DFT results

With r²SCAN50, we obtain for HgZnSeS [Cc] a V/N of 23.7 Å^3/atom.
Calculations on Pt3Au2Cu [P-3m1] with SevenNet-l3i5 (machine-learned potential) yield a V/N of 15.9 Å^3/atom.